Computed values

r²SCAN+rVV10 run on bare ruthenium(0001), reaction Ru(acac)2(CO)2 → Ru(acac)2(CO)* + CO* (Ru(acac)2(CO)2 = bis(acetylacetonato)dicarbonylruthenium) at a full inhibitor layer of butanethiol (bound by BuSH → C4H9S* + ½ H2; 5.7 per nm²), less one molecule per cell,, in-plane cell area 1.57 nm² (remark: not checked against measurements; a product has no bond to the surface, and might desorb; other bonds change too; the inhibitors move aside, over an unknown barrier) finished: reaction energy (from the separated reactants to the adsorbed products) = 1.56 eV
rev-vdW-DF2//r²SCAN+rVV10 run on amorphous HfO2 with 6.7×10¹⁴ OH/cm², reaction Hf(NMe2)4 → HfC8H24N4(H)* (in which the surface's O-H bond parts, with what it took from the surface in brackets; Hf(NMe2)4 = tetrakis(dimethylamido)hafnium) at a full inhibitor layer of (3-aminopropyl)triethoxysilane (bound by APTES + H* → SiC7H18NO2* + C2H6O; 1.7 per nm²), in-plane cell area 1.19 nm² (remark: not checked against measurements; one patch of a glass that a learned potential made) finished: reaction energy (from the separated reactants to the adsorbed products) = -0.28 eV
transition-state theory on optB88-vdW//r²SCAN+rVV10 run on pristine TiN(100), reaction [C6H6N]* + Ru(chd)(CO)3 → [C6H6N]Ru(chd)(CO)2* + CO (Ru(chd)(CO)3 = tricarbonyl(1,3-cyclohexadiene)ruthenium) at a full inhibitor layer of aniline (bound by aniline → C6H6N* + ½ H2; 4.5 per nm²), 1.78 nm² supercell, gas pressure 10 Pa (remark: not checked against measurements; from a constrained structure, not a true saddle; the final products' energy is unknown; with estimated vibrations) finished: log10 of the net rate per site in s⁻¹, ignoring competing reactions (150 °C) = -53.3, log10 of the net rate per site in s⁻¹, ignoring competing reactions (250 °C) = -43.6, log10 of the net rate per site in s⁻¹, ignoring competing reactions (350 °C) = -37.1
transition-state theory on HSE06-D3(BJ)//r²SCAN+rVV10 run on methylated amorphous SiO2 as a model for SiOCH, with 2.8 Si–CH3 nm⁻² and 1.4 OH nm⁻², reaction [C2H3O2]* + Ru(PhEt)(Et-chd) → [C2H3O2]Ru(PhEt)* + Et-chd (Ru(PhEt)(Et-chd) = (1-ethyl-1,4-cyclohexadiene)(ethylbenzene)ruthenium) at a full inhibitor layer of acetic acid (bound by AcOH + OH* → C2H3O2* + H2O; 0.7 per nm²), 1.45 nm² supercell, gas pressure 10 Pa (remark: not checked against measurements; crowded by its periodic images; no saddle was found; one patch of a glass that a learned potential made; the products lie above the transition state; the slab may have a lower form; with estimated vibrations) finished: log10 of the net rate per site in s⁻¹, ignoring competing reactions (150 °C) = -27.4, log10 of the net rate per site in s⁻¹, ignoring competing reactions (250 °C) = -21.3, log10 of the net rate per site in s⁻¹, ignoring competing reactions (350 °C) = -17.2
transition-state theory on r²SCAN+rVV10 run on amorphous Al2O3 with 7.2×10¹⁴ OH/cm², MoO2Cl2 adsorbed on a full inhibitor layer of octylphosphonic acid (bound by OctPO3H2 → OctPO3H2*; 4.5 per nm²), less one molecule per cell,, 1.11 nm² supercell, gas pressure 10 Pa (remark: not checked against measurements; one patch of a glass that a learned potential made; the reference layer relaxed to a lower form; the slab has a lower form; with estimated vibrations) finished: log10 of the equilibrium fractional coverage by the intact molecule, ignoring reactions (400 °C) = -6.7
transition-state theory on optB88-vdW//r²SCAN+rVV10 run on bare tungsten(110), reaction Hf(NMe2)4 → Hf(NMe2)3* + NMe2* (Hf(NMe2)4 = tetrakis(dimethylamido)hafnium) at a full inhibitor layer of acetone (bound by acetone → C3H5O* + ½ H2; 4.7 per nm²), 1.48 nm² supercell, gas pressure 10 Pa (remark: not checked against measurements; a structure isn't fully relaxed; from a constrained structure, not a true saddle; the final products' energy is unknown; with estimated vibrations) finished: log10 of the net rate per site in s⁻¹, ignoring competing reactions (150 °C) = -38.8, log10 of the net rate per site in s⁻¹, ignoring competing reactions (250 °C) = -32.7, log10 of the net rate per site in s⁻¹, ignoring competing reactions (350 °C) = -28.6
r²SCAN+rVV10 run on β-Si3N4(0001) with 6.0 OH and 6.0 NH per nm², carrying the product of O-H* + RuCp2 → O-Ru(C5H5)* + CpH, H2 adsorbed, in-plane cell area 1.50 nm² (remark: the slab has a lower form) finished: change in the cell's dipole moment on adsorption (positive if its positive end points outward) = 0.15 e Å, zero-point correction to the adsorption energy = 0.15 eV, harmonic entropy of adsorption (250 °C, 1 bar) = -121 J/(mol K)
optB88-vdW//r²SCAN+rVV10 run on amorphous InGaZnO4 with 6.9×10¹⁴ OH/cm², reaction Mo(PhEt)2 → MoC8H10(H)* + C8H10* (addition of the surface's O-H to its PhEt ligand and its Mo, with what it took from the surface in brackets, in which further bonds part too; Mo(PhEt)2 = bis(ethylbenzene)molybdenum), in-plane cell area 1.16 nm² (remark: not checked against measurements; one patch of a glass that a learned potential made; the slab has a lower form) finished: reaction energy (from the separated reactants to the adsorbed products, with the surface annealed) = -0.80 eV